Within TASK, a slab model of the (10-11) surface of W3Te4 (tungsten telluride) (about 14 Å thick) is found to have a work function of 4.62 eV.
The (110) facet of Mo-Rh-Al compound MoRh2Al (#123) (7.9 Å film) was studied in vdW-DF-cx, where its work function equals 4.81 eV.
Within v2-sregTM, the (100) surface of Ir4Pt5 (I4/mmm) (8.2 Å film) is found to have a work function of 5.19 eV.
Within LDA+SOC, a slab model of the (11-20) surface of BaGeAs (about 9 Å thick, with Al for the outermost As) is found to have a work function of 3.52 eV.
The (111) facet of Y-Fe-Ga compound Y2FeGa6 (#225) (19.8 Å film) was studied in DFT-HSE06 (remark: doubtful), where its work function equals 4.27 eV.
Within DFT-r2SCAN, the (100) facet of Ti-Ag-Al compound TiAgAl2 (#119) (9.7 Å film) is found to have a work function of 4.18 eV.
Within DFT-PBEsol, a (10-11) film of Co2PdNi2 (about 9 Å thick (on the ordered crystal's own axes)) is found to have a work function of 4.80 eV.
The (101) facet of Rh3Si (rhodium silicide) (#140) (10.8 Å film) was studied in DFT-HSE06, where its work function equals 4.87 eV.